First-principles data

| Formula | Symmetry | Theory | Lowest optical-branch frequency at the BZ center (negative for an imaginary mode) [cm⁻¹] |
|---|---|---|---|
| BaPt | P6<sub>3</sub>/mmc, No. 194 | SG4 | 54.05 |